## TlMg4Te30O65 (space group R3), spin-paired calculation
r²SCAN results
volume: 14.7 A^3/atom

## Rb2VSe3 (space group C2/m)
r2SCAN+rVV10 results
largest site-resolved magnetic moment: 0.49 μB
μ_0M_s: 0.00 T
E(lowest non-FM order) − E(FM): -91 meV per magnetic atom

## Ag4Bi2O5 (space group Pnna)
HSE results
calculated E_gap: 2.94 eV

## USeS(101) slab (space group Pnma)
RPBE results
ΔE_N (RPBE): 1.04 eV

## Ta9Zn2 (space group P-1)
r²SCAN results
calculated E_gap: 0.00 eV

## Ni45IrTe32 (space group Pm)
r²SCAN results
ΔH_f: -0.15 eV/atom

## KMoO3 (space group Cmcm)
r²SCAN results
shear modulus G: 86 GPa
tensile modulus: 218 GPa

## CsV2Sb2 (space group C2/m)
r2SCAN+rVV10 results
ΔH_f: -0.33 eV/atom

## MgF2 (space group P2/m), temperature: 800
PET-MAD corrected by r2SCAN+rVV10, by heating in classical dynamics results
first structural phase transition temperature (change in average-structure symmetry, MD with a DFT-corrected MLIP): 725 K

## TaMo5HTe8 (space group P-1)
r²SCAN results
volume: 24.9 A^3/atom

## KNi2GaO6 (space group P-31m)
r2SCAN+U results
volume: 13.3 A^3/atom

## AcAt3(11-20) slab (space group P63/m)
r2SCAN+rVV10 results
remark: perhaps lowered by a distortion
surface energy γ: 0.19 J/m²

## Hg5Ga2Se8 (space group I-4m2), (001) surface
r²SCAN results
surface energy γ: 0.20 J/m²

## CaUSb2 (space group R-3m)
r²SCAN results
largest site-resolved magnetic moment: 2.40 μB
μ_0M_s: 0.00 T
E(lowest non-FM order) − E(FM): -10 meV per magnetic atom

## ordered Ge0.5Si0.5Se2 (space group I-4)
r2SCAN+rVV10 results
density: 4.38 g/cc
energy relative to competing phases: -2 meV atom⁻¹
cohesive energy: 3.69 eV/atom

## Ag2ZnO4 (space group Fddd)
r²SCAN results
calculated E_gap: 0.52 eV

## Lu3TaO7 (space group P1), elements: metals
r²SCAN results
minimum swap energy ΔE_swap over pairs of unlike atoms: 0.31 eV

## K16Mo7O29 (space group Pm)
r²SCAN results
volume: 19.5 A^3/atom

## BaGdB3C3 (space group Cmce)
r²SCAN results
density: 5.25 g/cc
energy relative to competing phases: 1 meV atom⁻¹
cohesive energy: 6.37 eV/atom
density of states at the Fermi level: 0.19 per eV per atom

## CuBS2 (space group Pna21)
r²SCAN results
density: 4.08 g/cc
energy relative to competing phases: 17 meV atom⁻¹
cohesive energy: 4.43 eV/atom

## CaSnTe2 (space group P4/mmm), interstitial H
r2SCAN, against HSE06's band edges results
donor ionization energy: 0.38 eV
energy separation between the deepest defect level and the nearest band edge: 0.17 eV
acceptor level position above E_v: 0.17 eV
formation energy of H_i⁺ at the VBM: 1.75 eV

## Ba16HgPt7O24 (space group P2/m), spin-paired calculation
HSE results
ΔH_f: -2.02 eV/atom

## Ta7Si5As6S(001) slab (space group P-4m2), slab: large
r²SCAN results
r2SCAN-calculated hydrogen adsorption energy ΔE_H: 0.30 eV
r²SCAN adsorption energy of CO: -0.46 eV
r2SCAN adsorption energy of H relative to that of CO: 0.76 eV

## AcOBr(001) slab (space group P4/nmm)
r2SCAN+rVV10 results
surface energy γ: 0.28 J/m²

## MgMn5O6 (space group P21)
r2SCANh results
ΔH_f: -2.15 eV/atom

## V2Mo2O11(001) slab (space group C2)
band alignment in G0W0 (on r2SCAN's bands) results
electron affinity χ of the lowest-energy surface from G_0W_0: 6.33 eV

## delafossite CuAlO2 (space group R-3m)
DD-r2SCANH with spin-orbit coupling results
minimum direct energy gap less the fundamental gap with the dielectric-dependent hybrid DD-r²SCANH: 0.49 eV

## Pt3PbSn5 (space group P4/nmm)
r²SCAN results
shear modulus G: 23 GPa
tensile modulus: 64 GPa

## Ta3MoS8 (space group Pm)
r2SCAN+rVV10 results
ΔH_f: -1.11 eV/atom

## Mg2Al2Se5 (space group P-3m1)
r2SCAN+rVV10 results
volume: 23.1 A^3/atom

## LaAg2In (space group Fm-3m)
GGA-PBEsol results
shear modulus G: 23 GPa
tensile modulus: 63 GPa

## Sc10Mg5B12F3 (space group P31m)
r²SCAN results
remark: the magnetic order is undecided
largest site-resolved magnetic moment: 0.06 μB
μ_0M_s: 0.01 T
absolute spin polarisation at the Fermi level: 2 %